| Compound | Symmetry | Theory | Theoretical E_g^dir [eV] |
|---|---|---|---|
| trigonal NaSrSbCl6 | P312, trigonal | BLYP | 3.264 |
| rhombohedral AgLaSe2 | R-3m, rhombohedral | HSE06 hybrid DFT | 2.892 |